With r²SCAN+rVV10, we obtain for the reaction NH3(g) + C2H5* → NH2* + C2H6(g) (exchange with a surface group; the molecule's H atom bonds to the surface group's C atom, and the rest of the molecule stays on the surface) at a surface Al atom on otherwise bare AlN(10-10) surface (hydrogen attached to an adjacent nitrogen atom, in-plane cell area 1.23 nm²) a change in outward electric dipole moment per cell on forming the activated complex from the unreacted surface of 0.37 e Å and a change in slab dipole per cell along the outward normal from before to after the step, once any volatile product has left of 0.25 e Å.

Calculations on the reaction O-H* + O-SiCl3* → (O)2SiCl2* + HCl (later ligand exchange; following O-H* + SiCl4 → O-SiCl3* + HCl; the grafted Si is bonded to two O and one OH of the surface) on hydroxylated HfO2(001) of the monoclinic phase, with 7.6 bridging OH groups per nm² (cell area 1.06 nm²) with r²SCAN+rVV10 yield a change in slab dipole per cell along the outward normal from before to after the step, once any volatile product has left of 0.28 e Å.

With r²SCAN+rVV10, we obtain for the etch step (*Ge)(*GeH)GeF2 + HCl(g) → (*GeH)GeClF2 + *GeH (HCl breaking the Ge-Ge back bond; once the site has reacted with 1 HF) on Ge(110) surface with each topmost Ge atom bonded to one H atom (cell area 1.36 nm²) a change Δp in the outward component of the cell's electric dipole moment from the starting surface to the activated complex of -0.11 e Å, a q_Hirshfeld(reacting Cl, TS) of 0.06 e, a q_Hirshfeld(reacting H, TS) of 0.04 e and a change in outward dipole moment per cell from the initial surface to the adsorbed products of -0.38 e Å.

Calculations on a neutral Bi atom on Si's site in strained H:Si(001)-2×1 (ε_∥ = −3.0%) (cell area 2.22 nm²) with r²SCAN+rVV10 (remark: the dopant has lost some of that site's bonds) yield a change in the cell's outward dipole (with Bi in the top atomic layer, from the slab with Bi in the ninth atomic layer) of 0.12 e Å.

With r²SCAN+rVV10, we obtain for the reaction O-H* + ZrCl4 → O-ZrCl3* + HCl (first ligand exchange) on α-Al2O3(0001) bearing 5.1 terminal OH and 5.1 bridging OH per nm² (hydroxylated) (cell area 1.37 nm²) a change in slab dipole per cell along the outward normal from before to after the step, once any volatile product has left of -0.10 e Å.

Calculations on the etch step (*N)2SiF2 + PF3(g) → (*N)SiF3 + *N(PF2) (PF3 breaking the Si-N back bond; once the site has reacted with 1 HF; the site also has a dative bond to *NH2) on β-Si3N4(0001) with 6.0 NH2 and 6.0 NH per nm² (1.50 nm² cell) with r²SCAN+rVV10 (remark: other bonds change too) yield a change in outward dipole moment per cell from the initial surface to the adsorbed products of -0.08 e Å.